{"formula": "freestanding (111)-oriented HfO2 thin film 5 cation layers thick, cut from the ferroelectric orthorhombic Pca2_1 phase", "case": "c as polar axis, positive polar surface functionalized with OH⁻ and negative one with H⁺, areal density 1 per 45 Å² each", "xc": "r2SCAN+rVV10", "remark": "not checked against measurements; sensitive to the arrangement of H", "ΔE_vac (P+ surface minus P− surface) [eV]": 0.48, "IP − IP_bare (each from the bulk valence band edge and averaged over both faces) [eV]": -0.64}
{"formula": "freestanding (101)-oriented Hf0.5Zr0.5O2 thin film 16 cation layers thick, cut from the ferroelectric orthorhombic Pca2_1 phase", "case": "[001] polar axis, Hf and Zr on alternating atomic planes, pristine surfaces", "xc": "r2SCAN+rVV10", "remark": "not checked against measurements; unsure, as the film's gap is nearly or fully closed in r2SCAN+rVV10; it may have no barrier to the lower form; only metastable", "ΔE_vac (P+ surface minus P− surface) [eV]": -4.65}
{"formula": "freestanding (111)-oriented ZrO2 thin film 5 cation layers thick, cut from the ferroelectric orthorhombic Pca2_1 phase", "case": "polar axis c, in-plane lattice relaxed, with areas as cut, with 1 × (OH⁻ added on the positive face and H⁺ added on the negative face) per 46 Å² cell", "xc": "PBEsol on r2SCAN+rVV10 geometries", "remark": "not checked against measurements; sensitive to the arrangement of H", "ΔE_vac (P+ surface minus P− surface) [eV]": -0.02}